Computed values

Task: estimate the SevenNet-0 (machine-learned potential) result for the La-Pt-Zn compound La6PtZn5 (Cmmm, #65).
Answer: bulk elastic modulus 56 GPa

Q: What does MACE-MPA-0 (machine-learned potential) give for vanadium iron germanide (V4FeGe3) (I4/mcm, #140)?
A: The bulk elastic modulus is 183 GPa.

Task: estimate the r²SCAN result for GeC3 (P-4m2, #115).
Answer: bulk elastic modulus 265 GPa

Task: estimate the MACE-MPA-0 (machine-learned potential) result for magnesium nickel phosphide (MgNi2P2) (I4/mmm, #139).
Answer: bulk elastic modulus 128 GPa

Task: estimate the MACE-MPA-0 (machine-learned potential) result for the Au-Ga-Sn compound Au3GaSn (P21/m, #11).
Answer: bulk elastic modulus 66 GPa

Q: What does MACE-MPA-0 (machine-learned potential) give for lithium tin lead chloride (Li2Sn3PbCl10) (P1, #1)?
A: The bulk elastic modulus is 9 GPa.

Q: What does optPBE-vdW give for the Mg-Ni-Cu compound Mg2NiCu (Fm-3m, #225)?
A: The bulk elastic modulus is 78 GPa.

Task: estimate the PBEsol result for In7As3Sb4 (R3m).
Answer: bulk elastic modulus 47 GPa

Task: estimate the PBEsol result for the Pt-Ni compound Pt2Ni5 (C2/m, #12).
Answer: bulk elastic modulus 242 GPa

Q: What does PBEsol give for the Co-Ir-Al-Ga compound Co3IrAlGa3 (Pmmm, #47)?
A: The bulk elastic modulus is 211 GPa.

Task: estimate the PBEsol result for cesium sodium cadmium oxide (CsNaCdO2) (C2/c, #15).
Answer: bulk elastic modulus 50 GPa

Task: estimate the PET-OMat-S (machine-learned potential) result for Sc2Ni3Ge (P63/mmc).
Answer: bulk elastic modulus 132 GPa

Task: estimate the PBEsol result for Sr2LaYO8 (Cm).
Answer: bulk elastic modulus 76 GPa

Q: What does EAM (force field) give for the Pt-Cu-Ni-Al compound Pt6Cu3NiAl6 (I4mm, #107) (remark: doubtful: it relaxed to a cell whose proportions differ from the given one's by over 8%)?
A: The bulk elastic modulus is 155 GPa.

Q: What does HSE06 give for the Li-Nb-Co-Al compound LiNbCoAl (F-43m, #216)?
A: The bulk elastic modulus is 162 GPa.

Task: estimate the PET-OMat-S (machine-learned potential) result for Nb2FeGa3 (P63/mmc).
Answer: bulk elastic modulus 145 GPa

Task: estimate the PBEsol result for the Ba-Ca-Mn-Bi compound BaCaMn4Bi4 (Pm, #6) (remark: not the ground state).
Answer: bulk elastic modulus 44 GPa

Q: What does EAM (force field) give for TiPdAu2 (Pmmn)?
A: The bulk elastic modulus is 148 GPa.

Q: What does PBEsol give for strontium titanium nickel arsenide (SrTiNiAs2) (I-4m2, #119)?
A: The bulk elastic modulus is 72 GPa.

Q: What does PBEsol give for cesium silver cadmium telluride (CsAgCdTe2) (I-4m2, #119)?
A: The bulk elastic modulus is 24 GPa.

Q: What does PBEsol give for InVSe2 (P-6m2)?
A: The bulk elastic modulus is 56 GPa.

Task: estimate the PBEsol+D3 result for barium strontium oxide (BaSrO2) (P4/mmm, #123).
Answer: bulk elastic modulus 87 GPa

Q: What does PBEsol give for ZrTi3Fe2As3 (Amm2)?
A: The bulk elastic modulus is 166 GPa.

Q: What does PBEsol give for lanthanum ruthenium boride (LaRu2B2) (Fddd, #70)?
A: The bulk elastic modulus is 182 GPa.

Q: What does PET-OMat-S (machine-learned potential) give for Ag2HgSiS4 (Pmn21, #31)?
A: The bulk elastic modulus is 53 GPa.

Q: What does PBEsol give for the Pt-Ni-Sn compound PtNi2Sn4 (R-3m, #166)?
A: The bulk elastic modulus is 118 GPa.

Task: estimate the PBEsol result for zinc indium sulfide (ZnIn2S4) (P-42m, #111).
Answer: bulk elastic modulus 43 GPa

Task: estimate the HSE06 result for Ru9Ir (P-6m2).
Answer: bulk elastic modulus 371 GPa

Task: estimate the PET-OMat-S (machine-learned potential) result for calcium magnesium nitride (Ca6Mg2N) (Fm-3m, #225).
Answer: bulk elastic modulus 26 GPa

Q: What does PBEsol give for LaYO3 (R-3)?
A: The bulk elastic modulus is 125 GPa.

Q: What does rVV10 give for niobium vanadium sulfide (Nb2VS6) (P-31m, #162)?
A: The bulk elastic modulus is 44 GPa.

Task: estimate the PBEsol result for nickel lead germanide (Ni9PbGe2) (P-3m1, #164).
Answer: bulk elastic modulus 200 GPa